Relaxed structures from a DFT study of Be on Al's site next to Zn on Al's site in AlN (P63mc)

They can include metastable forms and reference structures, such as a clean host or a free molecule. Learned potentials proposed many of the starting structures, and made any amorphous part.

A periodic cell (Al148BeN150Zn), relaxed in HSE06:
300
Lattice="15.5237 0 0 -7.7618 13.4439 0 0 0 14.9044" pbc="T T T"
Al -0.001 1.792 -0.001
Al 3.104 1.792 -0.001
Al 6.208 1.789 0
Al 9.313 1.789 -0.001
Al 12.419 1.792 -0.001
Al 1.551 4.481 -0.001
Al 4.655 4.48 -0.001
Al 7.76 4.473 0.009
Al 10.867 4.475 0.001
Al -3.099 7.174 0.001
Al 0 7.17 -0.001
Al 3.101 7.171 0
Al 6.202 7.173 0.009
Al 9.312 7.169 0.001
Al -4.651 9.862 0.001
Al -1.551 9.86 -0.001
Al 1.551 9.859 0
Al 4.654 9.86 -0.001
Al 7.756 9.863 0.001
Al -3.105 12.548 -0.001
Al 0 12.547 0
Al 3.104 12.548 -0.001
Al 6.209 12.549 -0.001
N -0.001 1.793 1.897
N 3.104 1.792 1.897
N 6.209 1.791 1.896
N 9.314 1.792 1.895
N 12.419 1.793 1.896
N -1.553 4.481 1.895
N 1.552 4.481 1.897
N 4.656 4.481 1.894
N 7.761 4.481 1.903
N 10.867 4.481 1.894
N -3.105 7.171 1.895
N -0.001 7.17 1.896
N 3.103 7.171 1.896
N 6.209 7.17 1.903
N 9.312 7.169 1.897
N -4.657 9.859 1.895
N -1.553 9.859 1.897
N 1.552 9.859 1.897
N 4.656 9.859 1.895
N 7.761 9.86 1.894
N -6.21 12.547 1.895
N -3.105 12.547 1.896
N -0.001 12.548 1.897
N 3.104 12.548 1.896
N 6.209 12.548 1.896
Al 1.552 0.896 2.484
Al 4.656 0.896 2.484
Al 7.761 0.896 2.486
Al 10.867 0.896 2.484
Al 13.971 0.896 2.484
Al -0.001 3.585 2.484
Al 3.103 3.585 2.485
Al 6.206 3.583 2.485
Al 9.316 3.583 2.485
Al 12.42 3.585 2.485
Al -1.552 6.273 2.484
Al 1.551 6.274 2.484
Al 4.653 6.272 2.485
Al 7.761 6.273 2.498
Al 10.868 6.273 2.482
Al -3.105 8.963 2.486
Al 0 8.962 2.484
Al 3.104 8.962 2.486
Al 6.208 8.966 2.485
Al 9.314 8.965 2.482
Al -4.658 11.652 2.484
Al -1.553 11.652 2.484
Al 1.552 11.652 2.484
Al 4.657 11.652 2.484
Al 7.762 11.653 2.485
N 1.551 0.896 4.381
N 4.655 0.895 4.381
N 7.761 0.897 4.383
N 10.868 0.896 4.38
N 13.971 0.897 4.382
N -0.001 3.585 4.381
N 3.103 3.584 4.382
N 6.203 3.581 4.377
N 9.32 3.582 4.377
N 12.42 3.585 4.382
N -1.552 6.273 4.38
N 1.55 6.273 4.381
N 4.65 6.271 4.377
N 7.761 6.274 4.401
N 10.872 6.271 4.374
N -3.106 8.962 4.383
N 0 8.962 4.381
N 3.105 8.962 4.383
N 6.209 8.97 4.377
N 9.315 8.969 4.374
N -4.658 11.653 4.38
N -1.553 11.652 4.381
N 1.552 11.652 4.381
N 4.657 11.654 4.38
N 7.762 11.653 4.382
Al 0 1.793 4.968
Al 3.104 1.792 4.968
Al 6.207 1.791 4.972
Al 9.317 1.79 4.971
Al 12.419 1.793 4.969
Al -1.552 4.482 4.969
Al 1.551 4.481 4.968
Al 4.656 4.481 4.97
Al 7.762 4.465 4.973
Al 10.867 4.483 4.97
Al -3.103 7.169 4.971
Al -0.001 7.17 4.969
Al 3.101 7.169 4.972
Al 6.195 7.179 4.973
Al 9.328 7.179 4.97
Al -4.658 9.861 4.971
Al -1.553 9.859 4.969
Al 1.552 9.859 4.969
Al 4.656 9.863 4.971
Al 7.763 9.859 4.97
Al -6.209 12.548 4.969
Al -3.106 12.547 4.969
Al 0 12.548 4.969
Al 3.105 12.548 4.968
Al 6.21 12.548 4.969
N 9.415 7.229 6.849
N 0 1.793 6.866
N 3.102 1.792 6.867
N 6.199 1.777 6.87
N 9.325 1.775 6.866
N 12.421 1.793 6.868
N 7.763 4.367 6.854
N -1.551 4.481 6.867
N 1.55 4.48 6.867
N 4.654 4.48 6.869
N 10.87 4.482 6.869
N -3.087 7.17 6.867
N -0.002 7.17 6.867
N 3.086 7.169 6.87
N 6.111 7.229 6.854
N -4.648 9.875 6.867
N -1.55 9.86 6.865
N 1.551 9.86 6.866
N 4.647 9.877 6.866
N 7.764 9.862 6.869
N -6.209 12.55 6.867
N -3.106 12.547 6.867
N 0 12.546 6.866
N 3.105 12.548 6.865
N 6.211 12.55 6.868
Zn 7.763 6.275 7.297
Al 7.762 0.896 7.449
Al -3.104 8.964 7.45
Al 3.104 8.964 7.449
Al 1.551 0.896 7.452
Al 4.652 0.891 7.453
Al 10.871 0.891 7.452
Al 13.973 0.897 7.453
Al -0.001 3.584 7.452
Al 3.103 3.584 7.452
Al 6.205 3.572 7.452
Al 9.322 3.569 7.45
Al 12.419 3.587 7.454
Al -1.549 6.274 7.456
Al 1.545 6.273 7.453
Al 4.643 6.277 7.452
Al 10.882 6.278 7.457
Al -0.001 8.963 7.451
Al 6.199 8.978 7.45
Al 9.326 8.974 7.457
Al -4.656 11.655 7.456
Al -1.553 11.651 7.451
Al 1.553 11.652 7.451
Al 4.655 11.658 7.452
Al 7.763 11.651 7.454
N -3.101 8.965 9.347
N 0 8.963 9.35
N -1.552 11.652 9.35
N 1.553 11.652 9.35
N 1.551 0.894 9.351
N 4.655 0.894 9.352
N 7.763 0.897 9.35
N 10.87 0.895 9.351
N 13.971 0.897 9.351
N -0.003 3.586 9.351
N 3.106 3.586 9.352
N 6.216 3.594 9.356
N 9.322 3.576 9.35
N 12.408 3.599 9.353
N -1.566 6.277 9.354
N 1.549 6.273 9.352
N 4.668 6.276 9.356
N 10.81 6.316 9.363
N 9.322 8.893 9.363
N 3.106 8.964 9.35
N 6.205 8.974 9.35
N -4.661 11.638 9.354
N 7.768 11.635 9.353
N 4.657 11.656 9.351
Be 9.376 7.206 9.522
N 7.865 6.334 9.567
Al -0.001 1.792 9.935
Al 3.103 1.791 9.935
Al 6.21 1.791 9.933
Al 9.319 1.787 9.935
Al 12.417 1.8 9.933
Al -1.558 4.485 9.934
Al 1.55 4.481 9.935
Al 4.659 4.483 9.936
Al 7.785 4.457 9.935
Al 10.847 4.517 9.927
Al -3.137 7.176 9.927
Al -0.008 7.171 9.934
Al 3.103 7.171 9.933
Al 6.2 7.203 9.935
Al -4.668 9.828 9.927
Al 7.782 9.825 9.927
Al -1.553 9.859 9.933
Al 1.552 9.859 9.934
Al 4.655 9.866 9.935
Al -6.209 12.542 9.934
Al -3.108 12.541 9.934
Al 0 12.548 9.934
Al 3.105 12.548 9.936
Al 6.214 12.543 9.933
N 0 1.793 11.834
N 3.104 1.792 11.834
N 6.209 1.789 11.832
N 9.314 1.792 11.834
N 12.419 1.791 11.832
N -1.553 4.482 11.834
N 1.551 4.481 11.834
N 4.655 4.481 11.836
N 7.758 4.473 11.834
N 10.868 4.477 11.83
N -3.1 7.172 11.83
N 0.001 7.172 11.833
N 3.101 7.171 11.832
N 6.2 7.172 11.834
N -4.654 9.863 11.83
N -1.552 9.859 11.833
N 1.552 9.86 11.833
N 4.656 9.86 11.834
N 7.758 9.863 11.83
N -6.21 12.548 11.834
N -3.103 12.548 11.833
N 0 12.547 11.833
N 3.104 12.547 11.834
N 6.208 12.549 11.832
N 9.305 7.165 12.061
Al 1.551 0.896 12.419
Al 4.656 0.894 12.418
Al 7.762 0.894 12.419
Al 10.867 0.895 12.419
Al 13.971 0.896 12.417
Al -0.001 3.585 12.419
Al 3.101 3.583 12.419
Al 6.2 3.575 12.419
Al 9.319 3.581 12.421
Al 12.422 3.579 12.414
Al 7.707 6.242 12.435
Al 10.916 6.245 12.422
Al -1.547 6.275 12.415
Al 1.55 6.274 12.418
Al 4.643 6.271 12.419
Al -3.103 8.964 12.417
Al 0 8.964 12.418
Al 3.103 8.964 12.419
Al 6.208 8.97 12.421
Al 9.314 9.02 12.422
Al -4.654 11.656 12.415
Al -1.552 11.651 12.418
Al 1.552 11.651 12.419
Al 4.656 11.653 12.419
Al 7.758 11.658 12.414
N 1.552 0.896 14.317
N 4.656 0.896 14.316
N 7.761 0.896 14.316
N 10.867 0.896 14.317
N 13.971 0.896 14.316
N -0.001 3.585 14.317
N 3.103 3.585 14.317
N 6.209 3.584 14.316
N 9.312 3.585 14.317
N 12.418 3.585 14.313
N -1.553 6.274 14.314
N 1.551 6.274 14.316
N 4.656 6.275 14.316
N 7.754 6.269 14.326
N 10.868 6.272 14.32
N -3.104 8.963 14.315
N 0 8.963 14.317
N 3.103 8.963 14.316
N 6.208 8.962 14.317
N 9.313 8.965 14.32
N -4.657 11.651 14.314
N -1.553 11.652 14.317
N 1.552 11.651 14.317
N 4.657 11.652 14.317
N 7.761 11.651 14.313
Al -1.553 4.481 14.902
Al -6.21 12.548 14.902

A periodic cell (Al148BeN150Zn, charge -1, net moment 1 μB), relaxed in HSE06:
300
Lattice="15.5237 0 0 -7.7618 13.4439 0 0 0 14.9044" pbc="T T T"
Al -0.01 1.792 0.005
Al 3.104 1.794 0.003
Al 6.219 1.792 0.005
Al 9.336 1.794 0.045
Al 12.396 1.794 0.045
Al -1.556 4.479 0.007
Al 1.55 4.479 0.003
Al 4.658 4.479 0.003
Al 7.765 4.479 0.007
Al 10.866 4.477 0.003
Al -3.106 7.168 0.001
Al -0.004 7.165 0.003
Al 3.104 7.171 0.002
Al 6.212 7.165 0.003
Al 9.314 7.168 0.001
Al -4.658 9.86 0.001
Al -1.552 9.862 -0.001
Al 1.545 9.857 0.004
Al 4.663 9.857 0.004
Al 7.76 9.862 -0.001
Al -6.206 12.551 0.002
Al -3.11 12.551 0.002
Al -0.011 12.55 0.003
Al 6.219 12.55 0.003
N -0.011 1.79 1.903
N 3.104 1.793 1.901
N 6.219 1.79 1.903
N 9.362 1.775 1.928
N 12.37 1.775 1.928
N -1.559 4.478 1.904
N 1.55 4.48 1.901
N 4.658 4.48 1.901
N 7.767 4.478 1.904
N 10.866 4.49 1.898
N -3.105 7.172 1.899
N -0.001 7.169 1.902
N 3.104 7.173 1.902
N 6.21 7.169 1.902
N 9.314 7.172 1.899
N -4.658 9.861 1.9
N -1.554 9.861 1.9
N 1.553 9.867 1.905
N 4.655 9.867 1.905
N 7.762 9.861 1.9
N -0.014 12.55 1.901
N 6.222 12.55 1.901
N -6.206 12.55 1.901
N -3.109 12.55 1.901
N 3.104 12.646 2.131
Al 1.544 0.899 2.484
Al 4.664 0.899 2.484
Al 7.807 0.904 2.48
Al 13.925 0.904 2.48
Be 10.866 0.968 2.504
Al -0.009 3.582 2.484
Al 3.104 3.585 2.485
Al 6.217 3.582 2.484
Al 9.332 3.555 2.48
Al 12.4 3.555 2.48
Al -1.557 6.268 2.485
Al 1.551 6.273 2.485
Al 4.657 6.273 2.485
Al 7.765 6.268 2.485
Al 10.866 6.27 2.483
Al -3.105 8.963 2.484
Al -0.001 8.965 2.484
Al 3.104 8.97 2.487
Al 6.209 8.964 2.484
Al 9.313 8.963 2.484
Al -4.658 11.654 2.486
Al -1.557 11.656 2.485
Al 1.526 11.665 2.492
Al 4.683 11.665 2.492
Al 7.765 11.656 2.485
N 10.866 0.89 4.34
N 1.553 0.897 4.383
N 4.656 0.897 4.383
N 7.756 0.893 4.383
N 13.975 0.893 4.383
N 0 3.586 4.383
N 3.104 3.586 4.384
N 6.208 3.586 4.383
N 9.314 3.59 4.383
N 12.418 3.59 4.383
N -1.553 6.275 4.384
N 1.552 6.273 4.384
N 4.656 6.273 4.384
N 7.762 6.275 4.384
N 10.866 6.278 4.383
N -3.106 8.963 4.383
N -0.002 8.961 4.384
N 3.104 8.961 4.385
N 6.21 8.961 4.384
N 9.314 8.963 4.383
N 1.543 11.645 4.39
N 4.665 11.645 4.39
N -4.658 11.651 4.385
N -1.557 11.65 4.384
N 7.765 11.65 4.384
Al 9.331 1.78 4.924
Al 12.401 1.78 4.924
Al 3.104 12.568 4.933
Al -0.005 1.792 4.963
Al 3.104 1.793 4.967
Al 6.213 1.792 4.963
Al -1.557 4.478 4.963
Al 1.55 4.48 4.968
Al 4.658 4.48 4.968
Al 7.766 4.478 4.963
Al 10.866 4.479 4.961
Al -3.106 7.169 4.968
Al -0.002 7.169 4.968
Al 3.104 7.169 4.969
Al 6.21 7.169 4.968
Al 9.314 7.169 4.968
Al -4.658 9.859 4.969
Al -1.553 9.859 4.968
Al 1.552 9.857 4.969
Al 4.657 9.857 4.969
Al 7.762 9.859 4.968
Al -6.21 12.549 4.968
Al -3.106 12.549 4.968
Al -0.004 12.552 4.966
Al 6.212 12.552 4.966
N 9.315 1.791 6.846
N 12.417 1.791 6.846
N 3.104 12.546 6.849
N 0.001 1.794 6.863
N 3.104 1.793 6.867
N 6.207 1.794 6.863
N -1.551 4.482 6.863
N 1.552 4.482 6.867
N 4.656 4.482 6.867
N 7.76 4.482 6.863
N 10.866 4.485 6.861
N -3.105 7.171 6.867
N -0.001 7.17 6.867
N 3.104 7.169 6.867
N 6.209 7.17 6.867
N 9.314 7.171 6.867
N -4.658 9.859 6.868
N -1.554 9.858 6.867
N 1.551 9.856 6.867
N 4.657 9.856 6.867
N 7.762 9.858 6.867
N -6.209 12.548 6.867
N -3.106 12.548 6.867
N -0.003 12.546 6.864
N 6.211 12.546 6.864
Al 7.766 0.899 7.437
Al 10.866 0.895 7.431
Al 13.966 0.899 7.437
Al -0.002 3.584 7.45
Al 6.21 3.584 7.45
Al 9.315 3.58 7.436
Al 12.417 3.58 7.436
Al 1.556 11.655 7.444
Al 4.652 11.655 7.444
Al 1.55 0.898 7.451
Al 4.658 0.898 7.451
Al 3.104 3.585 7.453
Al -1.554 6.272 7.451
Al 1.551 6.274 7.453
Al 4.657 6.274 7.453
Al 7.762 6.272 7.451
Al 10.866 6.272 7.451
Al -3.105 8.962 7.454
Al -0.001 8.963 7.452
Al 3.104 8.962 7.452
Al 6.209 8.963 7.452
Al 9.313 8.962 7.454
Al -4.658 11.652 7.453
Al -1.552 11.652 7.452
Al 7.76 11.652 7.452
N 1.552 0.897 9.35
N 4.657 0.897 9.35
N 7.76 0.897 9.337
N 10.866 0.895 9.336
N 13.972 0.897 9.337
N -0.001 3.585 9.348
N 6.209 3.585 9.349
N 9.314 3.586 9.337
N 12.418 3.586 9.337
N -1.553 6.274 9.349
N 7.761 6.274 9.349
N -0.002 8.962 9.35
N 3.104 8.962 9.348
N 6.21 8.962 9.35
N -1.554 11.651 9.349
N 1.553 11.652 9.344
N 4.655 11.652 9.344
N 7.762 11.651 9.349
N 3.104 3.585 9.351
N 1.552 6.274 9.351
N 4.656 6.274 9.351
N 10.866 6.274 9.35
N -3.105 8.963 9.352
N 9.313 8.963 9.352
N -4.658 11.652 9.351
Al -0.005 1.792 9.935
Al 3.104 1.792 9.938
Al 6.213 1.792 9.935
Al 9.314 1.793 9.923
Al 12.418 1.793 9.923
Al -1.556 4.479 9.934
Al 1.55 4.481 9.937
Al 4.658 4.481 9.937
Al 7.765 4.479 9.934
Al 10.866 4.477 9.933
Al -3.106 7.169 9.937
Al -0.001 7.17 9.938
Al 3.104 7.171 9.939
Al 6.21 7.17 9.938
Al 9.314 7.169 9.937
Al -4.658 9.859 9.938
Al -1.552 9.86 9.939
Al 1.552 9.861 9.935
Al 4.656 9.861 9.935
Al 7.76 9.86 9.939
Al -6.211 12.549 9.937
Al -3.104 12.549 9.937
Al 0.001 12.551 9.932
Al 3.104 12.55 9.94
Al 6.207 12.551 9.932
N -0.002 1.793 11.834
N 3.104 1.793 11.835
N 6.21 1.793 11.834
N 9.307 1.798 11.811
N 12.425 1.798 11.811
N -1.554 4.481 11.832
N 1.551 4.481 11.835
N 4.657 4.481 11.835
N 7.762 4.481 11.832
N 10.866 4.479 11.832
N -3.105 7.17 11.835
N -0.001 7.169 11.835
N 3.104 7.169 11.836
N 6.21 7.169 11.835
N 9.314 7.17 11.835
N -4.658 9.86 11.836
N -1.552 9.86 11.837
N 1.551 9.855 11.829
N 4.657 9.855 11.829
N 7.761 9.86 11.837
N -6.209 12.55 11.833
N -3.107 12.55 11.833
N 3.104 12.549 11.839
N -0.004 12.553 11.826
N 6.212 12.553 11.826
Al 1.549 0.898 12.423
Al 4.659 0.898 12.423
Al 7.77 0.9 12.427
Al 10.866 0.915 12.417
Al 13.962 0.9 12.427
Al -0.004 3.584 12.423
Al 3.104 3.585 12.422
Al 6.212 3.584 12.423
Al 9.314 3.579 12.429
Al 12.418 3.579 12.429
Al -1.554 6.271 12.423
Al 1.551 6.274 12.423
Al 4.657 6.274 12.423
Al 7.762 6.271 12.423
Al 10.866 6.269 12.422
Al -3.105 8.963 12.423
Al 0.001 8.963 12.426
Al 3.104 8.966 12.424
Al 6.207 8.963 12.426
Al 9.313 8.963 12.423
Al -4.658 11.654 12.422
Al -1.551 11.656 12.424
Al 1.545 11.651 12.431
Al 4.664 11.651 12.431
Al 7.76 11.656 12.424
N 1.551 0.9 14.321
N 4.657 0.9 14.321
N 7.767 0.902 14.324
N 13.965 0.902 14.324
N 10.866 1.017 14.272
N 0 3.586 14.32
N 3.104 3.586 14.32
N 6.208 3.586 14.32
N 9.306 3.596 14.323
N 12.426 3.596 14.323
N -1.553 6.272 14.32
N 1.552 6.272 14.321
N 4.656 6.272 14.321
N 7.762 6.272 14.32
N 10.866 6.276 14.318
N -0.008 8.947 14.323
N 6.216 8.947 14.323
N -3.107 8.962 14.32
N 3.104 8.96 14.322
N 9.315 8.962 14.32
N 1.46 11.601 14.308
N 4.748 11.601 14.308
N -4.658 11.653 14.319
N -1.571 11.654 14.319
N 7.78 11.654 14.319
Zn 3.104 12.582 14.809

A periodic cell (Al148BeN150Zn, charge -2), relaxed in HSE06:
300
Lattice="15.5237 0 0 -7.7618 13.4439 0 0 0 14.9044" pbc="T T T"
Al -0.016 1.787 0.008
Al 3.104 1.792 0.006
Al 6.224 1.787 0.008
Al 9.349 1.777 0.049
Al 12.384 1.777 0.049
Al -1.559 4.475 0.011
Al 1.55 4.479 0.005
Al 4.659 4.479 0.005
Al 7.767 4.475 0.011
Al 10.866 4.469 0.005
Al -3.105 7.167 0.004
Al -0.002 7.167 0.006
Al 3.104 7.178 0.004
Al 6.211 7.167 0.006
Al 9.314 7.167 0.004
Al -4.658 9.86 0.003
Al -1.547 9.863 0
Al 1.548 9.875 0.003
Al 4.66 9.875 0.003
Al 7.756 9.863 0
Al -6.209 12.55 0.005
Al -3.106 12.55 0.005
Al 0.007 12.543 0.003
Al 6.201 12.543 0.003
Zn 3.104 12.584 0.084
N -0.009 1.789 1.905
N 3.104 1.792 1.904
N 6.217 1.789 1.905
N 9.355 1.771 1.93
N 12.377 1.771 1.93
N -1.559 4.478 1.907
N 1.55 4.48 1.903
N 4.658 4.48 1.903
N 7.767 4.478 1.907
N 10.866 4.487 1.901
N -3.106 7.171 1.902
N -0.002 7.17 1.905
N 3.104 7.173 1.903
N 6.21 7.17 1.905
N 9.314 7.171 1.902
N -4.658 9.859 1.902
N -1.555 9.859 1.901
N 1.552 9.87 1.906
N 4.656 9.87 1.906
N 7.763 9.859 1.901
N -6.207 12.548 1.903
N -3.109 12.548 1.903
N -0.009 12.546 1.903
N 6.218 12.546 1.903
N 3.104 12.629 2.092
Al 1.542 0.897 2.485
Al 4.666 0.897 2.485
Al 7.812 0.897 2.48
Be 10.866 0.875 2.539
Al 13.92 0.897 2.48
Al 9.334 3.542 2.481
Al 12.398 3.542 2.481
Al -0.01 3.579 2.484
Al 3.104 3.584 2.486
Al 6.219 3.579 2.484
Al -1.556 6.267 2.486
Al 1.552 6.276 2.485
Al 4.657 6.276 2.485
Al 7.764 6.267 2.486
Al 10.866 6.266 2.484
Al -3.103 8.963 2.484
Al 0.007 8.973 2.483
Al 3.104 8.981 2.482
Al 6.201 8.973 2.483
Al 9.311 8.963 2.484
Al -4.658 11.653 2.487
Al -1.545 11.657 2.484
Al 1.579 11.696 2.492
Al 4.629 11.696 2.492
Al 7.754 11.657 2.484
N 1.554 0.897 4.385
N 4.654 0.897 4.385
N 7.756 0.895 4.387
N 10.866 0.918 4.37
N 13.976 0.895 4.387
N 0.001 3.587 4.385
N 3.104 3.586 4.386
N 6.207 3.587 4.385
N 9.312 3.595 4.386
N 12.42 3.595 4.386
N -1.553 6.276 4.386
N 1.552 6.273 4.385
N 4.656 6.273 4.385
N 7.761 6.276 4.386
N 10.866 6.278 4.385
N -3.106 8.963 4.385
N -0.004 8.959 4.384
N 3.104 8.961 4.385
N 6.212 8.959 4.384
N 9.315 8.963 4.385
N -1.561 11.65 4.385
N 1.529 11.64 4.403
N 4.679 11.64 4.403
N 7.769 11.65 4.385
N -4.658 11.651 4.386
Al 9.336 1.783 4.93
Al 12.396 1.783 4.93
Al 3.104 12.577 4.886
Al -0.007 1.791 4.962
Al 3.104 1.792 4.968
Al 6.215 1.791 4.962
Al -1.558 4.478 4.963
Al 1.55 4.481 4.968
Al 4.658 4.481 4.968
Al 7.766 4.479 4.963
Al 10.866 4.477 4.961
Al -3.106 7.169 4.968
Al -0.002 7.171 4.967
Al 3.104 7.174 4.966
Al 6.21 7.171 4.967
Al 9.314 7.169 4.968
Al -4.658 9.859 4.969
Al -1.552 9.86 4.966
Al 1.55 9.864 4.965
Al 4.658 9.864 4.965
Al 7.76 9.86 4.966
Al -6.211 12.549 4.968
Al -3.105 12.549 4.968
Al -0.001 12.55 4.965
Al 6.209 12.55 4.965
N 3.104 12.546 6.833
N 0.004 1.795 6.864
N 3.104 1.794 6.868
N 6.204 1.795 6.864
N 9.308 1.797 6.853
N 12.424 1.797 6.853
N -1.55 4.484 6.865
N 1.553 4.482 6.868
N 4.656 4.482 6.868
N 7.758 4.484 6.865
N 10.866 4.486 6.863
N -3.105 7.171 6.869
N -0.001 7.169 6.867
N 3.104 7.167 6.866
N 6.209 7.169 6.867
N 9.314 7.171 6.869
N -4.658 9.859 6.869
N -1.555 9.858 6.866
N 1.55 9.852 6.866
N 4.658 9.852 6.866
N 7.763 9.858 6.866
N -6.208 12.548 6.868
N -3.108 12.548 6.868
N -0.008 12.548 6.866
N 6.216 12.548 6.866
Al 7.765 0.9 7.437
Al 10.866 0.893 7.413
Al 13.967 0.9 7.437
Al 9.314 3.581 7.439
Al 12.418 3.581 7.439
Al 3.104 8.963 7.448
Al 1.56 11.658 7.427
Al 4.649 11.658 7.427
Al 1.55 0.898 7.452
Al 4.658 0.898 7.452
Al -0.002 3.584 7.451
Al 3.104 3.585 7.454
Al 6.211 3.584 7.45
Al -1.553 6.272 7.453
Al 1.552 6.275 7.453
Al 4.657 6.275 7.453
Al 7.761 6.272 7.452
Al 10.866 6.271 7.453
Al -3.104 8.963 7.454
Al 0.001 8.964 7.451
Al 6.208 8.964 7.451
Al 9.313 8.963 7.454
Al -4.658 11.653 7.454
Al -1.551 11.653 7.451
Al 7.76 11.653 7.451
N 7.758 0.898 9.335
N 10.866 0.896 9.322
N 13.974 0.898 9.335
N 9.314 3.589 9.338
N 12.418 3.589 9.339
N -0.003 8.961 9.348
N 3.104 8.96 9.343
N 6.211 8.961 9.348
N -1.556 11.65 9.348
N 7.764 11.65 9.348
N 1.552 11.651 9.33
N 4.657 11.651 9.33
N 1.552 0.897 9.351
N 4.656 0.897 9.351
N 0 3.585 9.35
N 3.104 3.585 9.353
N 6.209 3.586 9.35
N -1.553 6.274 9.352
N 1.552 6.274 9.352
N 4.657 6.274 9.352
N 7.761 6.274 9.352
N 10.866 6.274 9.352
N -3.106 8.963 9.353
N 9.314 8.963 9.353
N -4.658 11.651 9.352
Al -0.006 1.79 9.938
Al 3.104 1.791 9.94
Al 6.215 1.79 9.937
Al 9.316 1.79 9.919
Al 12.416 1.79 9.919
Al -1.557 4.478 9.938
Al 1.55 4.481 9.94
Al 4.659 4.481 9.94
Al 7.766 4.478 9.938
Al 10.866 4.475 9.937
Al -3.105 7.169 9.94
Al -0.001 7.172 9.94
Al 3.104 7.174 9.94
Al 6.209 7.172 9.94
Al 9.314 7.169 9.94
Al -4.658 9.859 9.941
Al -1.55 9.861 9.941
Al 1.554 9.864 9.93
Al 4.655 9.865 9.93
Al 7.759 9.861 9.941
Al -6.212 12.548 9.939
Al -3.103 12.548 9.939
Al 0.005 12.55 9.927
Al 3.104 12.55 9.927
Al 6.204 12.55 9.928
N -0.001 1.792 11.835
N 3.104 1.792 11.838
N 6.21 1.793 11.835
N 9.307 1.796 11.804
N 12.425 1.795 11.804
N -1.554 4.48 11.834
N 1.551 4.481 11.837
N 4.657 4.481 11.837
N 7.763 4.48 11.834
N 10.866 4.477 11.834
N -3.105 7.169 11.838
N -0.001 7.169 11.836
N 3.104 7.169 11.836
N 6.21 7.169 11.836
N 9.314 7.169 11.838
N -4.658 9.859 11.838
N -1.552 9.859 11.837
N 1.553 9.854 11.819
N 4.656 9.854 11.819
N 7.76 9.86 11.837
N -6.209 12.548 11.835
N -3.106 12.548 11.835
N 3.104 12.548 11.814
N -0.004 12.553 11.817
N 6.213 12.553 11.817
Al 1.547 0.897 12.426
Al 4.661 0.897 12.426
Al 7.775 0.896 12.427
Al 10.866 0.901 12.425
Al 13.957 0.896 12.428
Al -0.005 3.582 12.426
Al 3.104 3.585 12.425
Al 6.213 3.582 12.426
Al 9.316 3.57 12.433
Al 12.416 3.57 12.434
Al -1.553 6.27 12.427
Al 1.552 6.275 12.426
Al 4.657 6.275 12.426
Al 7.761 6.27 12.427
Al 10.866 6.266 12.426
Al -3.103 8.963 12.427
Al 0.007 8.967 12.429
Al 3.104 8.971 12.423
Al 6.201 8.967 12.429
Al 9.311 8.963 12.427
Al -4.658 11.654 12.426
Al -1.544 11.657 12.427
Al 1.555 11.656 12.437
Al 4.654 11.656 12.437
Al 7.752 11.657 12.427
N 1.552 0.9 14.323
N 4.657 0.9 14.323
N 7.766 0.899 14.321
N 13.966 0.899 14.321
N 10.866 1.012 14.256
N 0.001 3.585 14.323
N 3.104 3.585 14.322
N 6.207 3.585 14.323
N 9.305 3.592 14.325
N 12.427 3.592 14.325
N -1.552 6.27 14.323
N 1.553 6.271 14.323
N 4.656 6.271 14.323
N 7.761 6.271 14.323
N 10.866 6.273 14.321
N -0.007 8.945 14.323
N 6.215 8.946 14.323
N -3.106 8.961 14.323
N 3.104 8.96 14.32
N 9.315 8.961 14.323
N 1.457 11.599 14.283
N 4.751 11.599 14.283
N -4.658 11.653 14.322
N -1.572 11.654 14.32
N 7.78 11.654 14.32
